Relaxed structures from a DFT study of InMe3 adsorbed on bare α-Al2O3(1-102)

They can include metastable forms and reference structures, such as a clean host or a free molecule. Learned potentials proposed many of the starting structures, and made any amorphous part.

A slab (Al60C3H9InO90), relaxed in r2SCAN+rVV10 with the first 50 atoms held:
163
Lattice="10.7983 0 0 0.6738 11.2722 0 0 0 30" pbc="T T F"
O 1.942 0.214 5
O 6.597 0.615 5
O 8.556 2.468 5
O 2.412 2.869 5
O 4.371 4.723 5
O 9.026 5.123 5
O 10.985 6.977 5
O 4.841 7.378 5
O 6.8 9.231 5
O 0.657 9.632 5
Al 8.32 0.701 5.405
Al 1.066 1.7 5.405
Al 4.136 2.955 5.405
Al 7.68 3.955 5.405
Al 10.749 5.21 5.405
Al 3.495 6.209 5.405
Al 6.565 7.464 5.405
Al 10.109 8.464 5.405
Al 2.38 9.719 5.405
Al 5.924 10.718 5.405
O 10.227 0.906 5.92
O 4.373 1.151 5.92
O 6.042 3.16 5.92
O 10.987 3.405 5.92
O 1.858 5.415 5.92
O 6.802 5.66 5.92
O 8.472 7.669 5.92
O 2.618 7.914 5.92
O 4.287 9.924 5.92
O 9.231 10.169 5.92
Al 2.884 0.315 6.686
Al 6.163 1.457 6.686
Al 9.498 2.569 6.686
Al 1.978 3.712 6.686
Al 5.314 4.824 6.686
Al 8.592 5.966 6.686
Al 1.129 7.078 6.686
Al 4.408 8.221 6.686
Al 7.743 9.333 6.686
Al 11.021 10.475 6.686
O 7.975 1.323 7.135
O 1.775 1.754 7.135
O 3.791 3.577 7.135
O 8.389 4.008 7.135
O 10.404 5.831 7.135
O 4.204 6.263 7.135
O 6.22 8.086 7.135
O 10.818 8.517 7.135
O 2.035 10.34 7.135
O 6.633 10.772 7.135
O 5.485 1.727 8.412
O 10.094 2.152 8.413
O 1.304 3.978 8.413
O 5.908 4.405 8.413
O 7.916 6.233 8.41
O 1.724 6.659 8.412
O 3.732 8.489 8.411
O 8.34 8.915 8.411
O 10.345 10.744 8.412
O 4.153 11.17 8.412
Al 8.592 0.929 8.805
Al 1.106 2.061 8.805
Al 4.403 3.183 8.806
Al 7.719 4.307 8.803
Al 11.026 5.431 8.804
Al 3.532 6.558 8.804
Al 6.838 7.687 8.803
Al 10.15 8.815 8.803
Al 2.653 9.945 8.802
Al 5.963 11.07 8.803
O 7.095 0.096 9.494
O 1.235 0.349 9.498
O 2.91 2.353 9.507
O 7.847 2.601 9.5
O 9.527 4.603 9.496
O 3.659 4.853 9.505
O 5.341 6.856 9.496
O 10.278 7.108 9.496
O 1.157 9.115 9.496
O 6.093 9.361 9.496
Al 3.037 0.646 10.19
Al 6.346 1.775 10.187
Al 9.656 2.898 10.195
Al 2.171 4.022 10.221
Al 5.47 5.146 10.193
Al 8.785 6.273 10.19
Al 1.282 7.405 10.192
Al 4.596 8.528 10.186
Al 7.902 9.66 10.182
Al 11.21 10.789 10.187
O 4.848 0.54 10.578
O 9.461 0.971 10.585
O 0.664 2.804 10.586
O 5.26 3.224 10.586
O 7.282 5.05 10.58
O 1.087 5.478 10.587
O 3.094 7.31 10.579
O 7.706 7.731 10.579
O 9.709 9.564 10.58
O 3.518 9.987 10.58
O 6.969 1.365 11.849
O 2.368 0.947 11.865
O 8.995 3.189 11.869
O 2.75 3.624 11.915
O 4.793 5.45 11.855
O 9.405 5.871 11.857
O 0.613 7.716 11.855
O 5.215 8.132 11.856
O 7.233 9.953 11.854
O 1.034 10.394 11.858
Al 5.463 0.121 12.29
Al 8.785 1.244 12.308
Al 1.277 2.429 12.315
Al 4.551 3.503 12.319
Al 7.883 4.624 12.302
Al 0.424 5.723 12.32
Al 3.685 6.879 12.3
Al 7.027 8.001 12.299
Al 10.301 9.143 12.305
Al 2.836 10.24 12.294
O 10.59 1.546 13.093
O 4.717 1.784 13.063
O 6.398 3.795 13.053
O 0.529 4.026 13.115
O 2.197 6.077 13.059
O 7.149 6.301 13.062
O 8.813 8.311 13.07
O 2.969 8.557 13.075
O 4.637 10.555 13.058
O 9.579 10.809 13.071
Al 3.124 0.941 13.547
Al 6.615 1.999 13.569
Al 9.69 3.244 13.626
Al 5.525 5.494 13.572
Al 9.048 6.503 13.574
Al 1.323 7.758 13.577
Al 4.868 8.745 13.582
Al 7.939 10.011 13.584
Al 0.689 11.013 13.579
Al 2.421 4.35 13.846
O 6.385 0.225 13.983
O 8.334 2.071 13.983
O 2.241 2.43 14.033
O 4.205 4.314 13.988
O 8.807 4.739 13.998
O 10.765 6.598 13.982
O 4.633 6.977 13.991
O 6.588 8.843 13.991
O 11.253 9.249 13.993
O 2.417 11.099 14.01
H 2.735 5.726 15.602
C 1.971 4.969 15.834
H 0.994 5.454 15.839
H 9.797 1.759 16.047
H 9.883 3.539 16.02
In 1.672 2.594 16.107
C 10.339 2.626 16.424
H 4.302 2.244 16.547
H 3.514 0.649 16.601
C 3.442 1.69 16.927
H 2.236 4.768 16.885
H 10.171 2.674 17.502
H 3.47 1.698 18.016

A slab (Al60C3H9InO90), relaxed in r2SCAN+rVV10 with the first 50 atoms held:
163
Lattice="10.7983 0 0 0.6738 11.2722 0 0 0 30" pbc="T T F"
O 1.942 0.214 5
O 6.597 0.615 5
O 8.556 2.468 5
O 2.412 2.869 5
O 4.371 4.723 5
O 9.026 5.123 5
O 10.985 6.977 5
O 4.841 7.378 5
O 6.8 9.231 5
O 0.657 9.632 5
Al 8.32 0.701 5.405
Al 1.066 1.7 5.405
Al 4.136 2.955 5.405
Al 7.68 3.955 5.405
Al 10.749 5.21 5.405
Al 3.495 6.209 5.405
Al 6.565 7.464 5.405
Al 10.109 8.464 5.405
Al 2.38 9.719 5.405
Al 5.924 10.718 5.405
O 10.227 0.906 5.92
O 4.373 1.151 5.92
O 6.042 3.16 5.92
O 10.987 3.405 5.92
O 1.858 5.415 5.92
O 6.802 5.66 5.92
O 8.472 7.669 5.92
O 2.618 7.914 5.92
O 4.287 9.924 5.92
O 9.231 10.169 5.92
Al 2.884 0.315 6.686
Al 6.163 1.457 6.686
Al 9.498 2.569 6.686
Al 1.978 3.712 6.686
Al 5.314 4.824 6.686
Al 8.592 5.966 6.686
Al 1.129 7.078 6.686
Al 4.408 8.221 6.686
Al 7.743 9.333 6.686
Al 11.021 10.475 6.686
O 7.975 1.323 7.135
O 1.775 1.754 7.135
O 3.791 3.577 7.135
O 8.389 4.008 7.135
O 10.404 5.831 7.135
O 4.204 6.263 7.135
O 6.22 8.086 7.135
O 10.818 8.517 7.135
O 2.035 10.34 7.135
O 6.633 10.772 7.135
O 5.487 1.723 8.412
O 10.097 2.152 8.413
O 1.303 3.978 8.413
O 5.909 4.406 8.411
O 7.914 6.234 8.412
O 1.726 6.66 8.411
O 3.732 8.489 8.413
O 8.336 8.916 8.41
O 10.344 10.745 8.411
O 4.153 11.171 8.414
Al 8.592 0.929 8.805
Al 1.11 2.046 8.806
Al 4.41 3.176 8.8
Al 7.717 4.302 8.804
Al 11.022 5.434 8.802
Al 3.535 6.562 8.803
Al 6.835 7.692 8.804
Al 10.145 8.818 8.802
Al 2.656 9.951 8.808
Al 5.959 11.074 8.805
O 7.096 0.098 9.5
O 1.236 0.345 9.504
O 2.916 2.347 9.502
O 7.847 2.598 9.498
O 9.525 4.603 9.496
O 3.663 4.853 9.5
O 5.339 6.858 9.502
O 10.277 7.108 9.494
O 1.156 9.115 9.492
O 6.09 9.365 9.497
Al 3.043 0.643 10.219
Al 6.356 1.761 10.202
Al 9.664 2.894 10.19
Al 2.164 4.016 10.188
Al 5.464 5.151 10.188
Al 8.777 6.279 10.182
Al 1.287 7.411 10.18
Al 4.593 8.539 10.193
Al 7.893 9.665 10.191
Al 11.209 10.788 10.19
O 4.853 0.549 10.593
O 9.454 0.972 10.582
O 0.677 2.789 10.589
O 5.276 3.223 10.573
O 7.273 5.053 10.582
O 1.09 5.477 10.578
O 3.093 7.309 10.581
O 7.699 7.734 10.578
O 9.703 9.56 10.575
O 3.52 9.99 10.59
O 2.399 0.923 11.899
O 6.956 1.391 11.881
O 8.986 3.203 11.85
O 2.796 3.619 11.86
O 4.777 5.432 11.873
O 9.394 5.884 11.851
O 0.614 7.7 11.85
O 5.21 8.125 11.863
O 7.218 9.96 11.859
O 1.023 10.384 11.851
Al 5.434 0.149 12.335
Al 8.759 1.248 12.305
Al 1.304 2.324 12.313
Al 4.604 3.457 12.277
Al 7.877 4.629 12.299
Al 0.4 5.76 12.287
Al 3.688 6.905 12.303
Al 7.026 8.008 12.3
Al 10.302 9.141 12.292
Al 2.852 10.302 12.33
O 10.583 1.552 13.067
O 4.73 1.81 13.104
O 6.371 3.823 13.075
O 0.539 4.054 13.057
O 2.205 6.061 13.06
O 7.152 6.303 13.063
O 8.815 8.306 13.06
O 2.961 8.556 13.083
O 4.633 10.548 13.104
O 9.572 10.811 13.059
Al 2.378 4.279 13.532
Al 9.71 3.247 13.569
Al 5.534 5.514 13.557
Al 9.053 6.504 13.58
Al 1.32 7.77 13.58
Al 4.872 8.757 13.596
Al 7.942 10.006 13.576
Al 11.448 11.008 13.569
Al 6.618 2.009 13.679
Al 3.118 0.933 13.874
O 6.412 0.215 13.998
O 8.369 2.081 13.977
O 2.222 2.517 14.024
O 4.131 4.326 14.033
O 8.82 4.733 13.985
O 10.778 6.587 13.983
O 4.636 6.974 13.997
O 6.598 8.832 13.995
O 11.221 9.237 13.983
O 2.348 11.086 13.995
H 4.821 0.105 15.734
In 4.117 2.939 15.787
H 6.928 3.627 15.777
H 3.735 11.073 15.799
C 3.842 0.569 15.86
H 6.782 1.86 15.957
C 6.287 2.82 16.14
H 2.23 4.815 16.427
H 3.754 0.86 16.915
C 2.604 3.936 16.961
H 1.769 3.256 17.128
H 6.292 2.895 17.233
H 2.982 4.28 17.924

A slab (Al60C3H9InO90), relaxed in r2SCAN+rVV10 with the first 50 atoms held:
163
Lattice="10.7983 0 0 0.6738 11.2722 0 0 0 30" pbc="T T F"
O 1.942 0.214 5
O 6.597 0.615 5
O 8.556 2.468 5
O 2.412 2.869 5
O 4.371 4.723 5
O 9.026 5.123 5
O 10.985 6.977 5
O 4.841 7.378 5
O 6.8 9.231 5
O 0.657 9.632 5
Al 8.32 0.701 5.405
Al 1.066 1.7 5.405
Al 4.136 2.955 5.405
Al 7.68 3.955 5.405
Al 10.749 5.21 5.405
Al 3.495 6.209 5.405
Al 6.565 7.464 5.405
Al 10.109 8.464 5.405
Al 2.38 9.719 5.405
Al 5.924 10.718 5.405
O 10.227 0.906 5.92
O 4.373 1.151 5.92
O 6.042 3.16 5.92
O 10.987 3.405 5.92
O 1.858 5.415 5.92
O 6.802 5.66 5.92
O 8.472 7.669 5.92
O 2.618 7.914 5.92
O 4.287 9.924 5.92
O 9.231 10.169 5.92
Al 2.884 0.315 6.686
Al 6.163 1.457 6.686
Al 9.498 2.569 6.686
Al 1.978 3.712 6.686
Al 5.314 4.824 6.686
Al 8.592 5.966 6.686
Al 1.129 7.078 6.686
Al 4.408 8.221 6.686
Al 7.743 9.333 6.686
Al 11.021 10.475 6.686
O 7.975 1.323 7.135
O 1.775 1.754 7.135
O 3.791 3.577 7.135
O 8.389 4.008 7.135
O 10.404 5.831 7.135
O 4.204 6.263 7.135
O 6.22 8.086 7.135
O 10.818 8.517 7.135
O 2.035 10.34 7.135
O 6.633 10.772 7.135
O 5.488 1.723 8.413
O 10.092 2.151 8.413
O 1.302 3.978 8.411
O 5.909 4.405 8.412
O 7.916 6.234 8.411
O 1.726 6.66 8.411
O 3.732 8.49 8.412
O 8.338 8.916 8.411
O 10.343 10.745 8.412
O 4.154 11.17 8.413
Al 8.588 0.929 8.806
Al 1.105 2.052 8.803
Al 4.412 3.177 8.803
Al 7.717 4.304 8.804
Al 11.022 5.432 8.803
Al 3.536 6.56 8.803
Al 6.838 7.69 8.802
Al 10.147 8.815 8.803
Al 2.652 9.947 8.805
Al 5.964 11.078 8.805
O 7.095 0.098 9.507
O 1.234 0.346 9.5
O 2.913 2.349 9.496
O 7.843 2.599 9.505
O 9.525 4.601 9.496
O 3.665 4.853 9.496
O 5.342 6.86 9.496
O 10.277 7.107 9.496
O 1.155 9.113 9.494
O 6.094 9.366 9.498
Al 3.042 0.643 10.194
Al 6.356 1.768 10.221
Al 9.655 2.892 10.193
Al 2.171 4.019 10.19
Al 5.466 5.151 10.192
Al 8.781 6.273 10.186
Al 1.288 7.405 10.182
Al 4.597 8.534 10.187
Al 7.895 9.663 10.19
Al 11.204 10.793 10.187
O 4.849 0.549 10.586
O 9.444 0.97 10.586
O 0.668 2.795 10.58
O 5.272 3.223 10.587
O 7.278 5.056 10.579
O 1.092 5.476 10.579
O 3.096 7.31 10.58
O 7.702 7.733 10.58
O 9.706 9.558 10.578
O 3.521 9.989 10.585
O 1.029 10.383 11.849
O 2.382 0.934 11.869
O 6.935 1.37 11.915
O 8.978 3.195 11.855
O 2.791 3.616 11.857
O 4.797 5.461 11.855
O 9.399 5.878 11.856
O 0.619 7.698 11.854
O 5.218 8.139 11.858
O 7.226 9.964 11.865
Al 5.461 0.175 12.314
Al 8.735 1.248 12.319
Al 1.269 2.369 12.302
Al 4.609 3.468 12.32
Al 7.87 4.625 12.3
Al 0.413 5.746 12.3
Al 3.687 6.888 12.305
Al 7.02 7.985 12.294
Al 10.321 9.139 12.29
Al 2.844 10.261 12.308
O 10.582 1.54 13.053
O 4.713 1.771 13.115
O 6.381 3.822 13.059
O 0.535 4.046 13.062
O 2.199 6.056 13.07
O 7.153 6.303 13.075
O 8.822 8.301 13.058
O 2.966 8.554 13.071
O 4.65 10.564 13.093
O 9.575 10.802 13.063
Al 7.982 9.958 13.547
Al 3.076 0.989 13.626
Al 9.709 3.24 13.572
Al 2.434 4.248 13.574
Al 5.508 5.503 13.577
Al 9.052 6.49 13.582
Al 1.325 7.756 13.584
Al 4.873 8.758 13.579
Al 0.675 11.017 13.569
Al 6.606 2.095 13.846
O 6.425 0.175 14.032
O 8.389 2.06 13.988
O 2.193 2.485 13.998
O 4.151 4.343 13.983
O 8.817 4.722 13.992
O 10.773 6.588 13.991
O 4.639 6.994 13.993
O 6.601 8.844 14.01
O 11.243 9.242 13.983
O 2.393 11.088 13.983
H 6.916 3.469 15.602
C 6.155 2.71 15.836
H 5.178 3.194 15.848
H 3.261 1.28 16.02
In 5.851 0.336 16.104
H 3.851 10.773 16.052
C 3.72 0.369 16.424
H 8.355 9.652 16.591
H 9.153 11.242 16.55
H 6.428 2.507 16.885
C 8.288 10.691 16.924
H 3.556 0.42 17.502
H 8.313 10.692 18.013

A slab (Al60C3H9InO90), relaxed in r2SCAN+rVV10 with the first 50 atoms held:
163
Lattice="10.7983 0 0 0.6738 11.2722 0 0 0 30" pbc="T T F"
O 1.942 0.214 5
O 6.597 0.615 5
O 8.556 2.468 5
O 2.412 2.869 5
O 4.371 4.723 5
O 9.026 5.123 5
O 10.985 6.977 5
O 4.841 7.378 5
O 6.8 9.231 5
O 0.657 9.632 5
Al 8.32 0.701 5.405
Al 1.066 1.7 5.405
Al 4.136 2.955 5.405
Al 7.68 3.955 5.405
Al 10.749 5.21 5.405
Al 3.495 6.209 5.405
Al 6.565 7.464 5.405
Al 10.109 8.464 5.405
Al 2.38 9.719 5.405
Al 5.924 10.718 5.405
O 10.227 0.906 5.92
O 4.373 1.151 5.92
O 6.042 3.16 5.92
O 10.987 3.405 5.92
O 1.858 5.415 5.92
O 6.802 5.66 5.92
O 8.472 7.669 5.92
O 2.618 7.914 5.92
O 4.287 9.924 5.92
O 9.231 10.169 5.92
Al 2.884 0.315 6.686
Al 6.163 1.457 6.686
Al 9.498 2.569 6.686
Al 1.978 3.712 6.686
Al 5.314 4.824 6.686
Al 8.592 5.966 6.686
Al 1.129 7.078 6.686
Al 4.408 8.221 6.686
Al 7.743 9.333 6.686
Al 11.021 10.475 6.686
O 7.975 1.323 7.135
O 1.775 1.754 7.135
O 3.791 3.577 7.135
O 8.389 4.008 7.135
O 10.404 5.831 7.135
O 4.204 6.263 7.135
O 6.22 8.086 7.135
O 10.818 8.517 7.135
O 2.035 10.34 7.135
O 6.633 10.772 7.135
O 5.487 1.725 8.411
O 10.095 2.151 8.412
O 1.302 3.978 8.413
O 5.908 4.406 8.412
O 7.915 6.234 8.412
O 1.725 6.66 8.412
O 3.731 8.49 8.412
O 8.338 8.915 8.411
O 10.345 10.743 8.412
O 4.153 11.171 8.412
Al 8.594 0.926 8.803
Al 1.107 2.048 8.804
Al 4.407 3.179 8.804
Al 7.717 4.306 8.803
Al 11.023 5.436 8.803
Al 3.535 6.561 8.804
Al 6.835 7.69 8.804
Al 10.148 8.818 8.803
Al 2.656 9.95 8.807
Al 5.96 11.071 8.803
O 7.097 0.095 9.495
O 1.235 0.346 9.504
O 2.912 2.349 9.502
O 7.848 2.6 9.496
O 9.526 4.605 9.497
O 3.661 4.852 9.501
O 5.339 6.858 9.497
O 10.277 7.109 9.496
O 1.156 9.116 9.497
O 6.092 9.363 9.497
Al 3.042 0.644 10.211
Al 6.353 1.766 10.189
Al 9.655 2.897 10.187
Al 2.164 4.018 10.192
Al 5.466 5.15 10.192
Al 8.779 6.278 10.187
Al 1.286 7.41 10.187
Al 4.593 8.536 10.19
Al 7.897 9.661 10.189
Al 11.211 10.785 10.196
O 4.855 0.543 10.58
O 9.457 0.971 10.581
O 0.668 2.792 10.584
O 5.272 3.222 10.584
O 7.276 5.053 10.581
O 1.088 5.476 10.583
O 3.093 7.309 10.579
O 7.701 7.733 10.581
O 9.706 9.562 10.582
O 3.519 9.991 10.585
O 2.402 0.929 11.891
O 6.974 1.372 11.858
O 8.982 3.202 11.854
O 2.778 3.608 11.87
O 4.79 5.446 11.86
O 9.394 5.884 11.857
O 0.613 7.705 11.855
O 5.214 8.13 11.858
O 7.227 9.958 11.86
O 1.02 10.394 11.867
Al 5.439 0.126 12.303
Al 8.783 1.235 12.305
Al 1.285 2.334 12.292
Al 4.593 3.474 12.309
Al 7.869 4.64 12.306
Al 0.404 5.754 12.301
Al 3.692 6.9 12.301
Al 7.025 7.998 12.306
Al 10.307 9.146 12.305
Al 2.846 10.297 12.321
O 10.575 1.55 13.067
O 4.732 1.79 13.077
O 6.383 3.804 13.077
O 0.539 4.051 13.078
O 2.202 6.065 13.059
O 7.143 6.297 13.072
O 8.815 8.307 13.07
O 2.963 8.561 13.074
O 4.644 10.544 13.083
O 9.573 10.809 13.078
Al 6.624 1.996 13.582
Al 9.694 3.257 13.567
Al 2.424 4.289 13.562
Al 5.501 5.497 13.582
Al 9.053 6.506 13.587
Al 1.328 7.765 13.581
Al 4.867 8.752 13.588
Al 7.939 10.007 13.586
Al 0.664 11.006 13.614
Al 3.175 0.933 13.802
O 6.396 0.224 13.994
O 8.35 2.085 13.989
O 2.172 2.482 13.993
O 4.145 4.324 13.99
O 8.819 4.739 13.992
O 10.779 6.589 13.99
O 4.629 6.984 13.994
O 6.593 8.838 13.997
O 11.236 9.235 13.997
O 2.387 11.093 13.989
H 4.575 0.308 15.312
H 10.044 0.987 15.673
C 3.799 0.82 15.912
In 1.78 1.999 16.096
H 1.443 4.702 16.257
H 1.008 10.959 16.279
C 10.838 0.732 16.39
H 4.399 1.562 16.45
H 3.505 0.036 16.62
H 3.155 4.322 16.566
C 2.128 4.027 16.785
H 10.389 0.862 17.376
H 1.935 4.16 17.85

The free adsorbate (C3H9In), relaxed in r2SCAN+rVV10:
13
C3H9In
In 0.002 -0.002 -0.006
C 1.611 -1.406 0.376
H 1.559 -1.745 1.413
H 2.589 -0.959 0.208
H 1.508 -2.285 -0.261
C -2.054 -0.69 -0.043
H -2.564 -0.357 0.864
H -2.119 -1.776 -0.093
H -2.586 -0.262 -0.893
C 0.445 2.095 -0.339
H 1.175 2.454 0.388
H 0.884 2.219 -1.332
H -0.449 2.713 -0.281
